r2SCAN gives CsRbNa2Se2 (P4mm) (remark: without LO-TO splitting) a highest optical phonon frequency at Γ of 195 cm-1. HSE06 gives ordered Cs0.4Li0.6At (C2/m) (+3.6% biaxial strain in the (100) plane) (remark: without LO-TO splitting) a highest optical phonon frequency at Γ of 272 cm-1. PET-MAD-S 1.6 (machine-learned potential) gives BaMgAg2Al2 (P-3m1) (remark: without LO-TO splitting) a highest optical phonon frequency at Γ of 272 cm-1. r2SCAN predicts that V2Ni2PtPd (Pmm2) (remark: without LO-TO splitting) has a highest optical phonon frequency at Γ of 272 cm-1. r2SCAN gives Y2CuAl (Fm-3m) (remark: without LO-TO splitting) a highest optical phonon frequency at Γ of 252 cm-1. HSE06 predicts that W3Cr5 (P4/mmm) (remark: without LO-TO splitting) has a highest optical phonon frequency at Γ of 374 cm-1. WC gives In4PAsSb2 (P-4m2) (remark: without LO-TO splitting) a highest optical phonon frequency at Γ of 281 cm-1. r2SCAN predicts that CePdBi (P6_3/mmc) (remark: without LO-TO splitting) has a highest optical phonon frequency at Γ of 162 cm-1.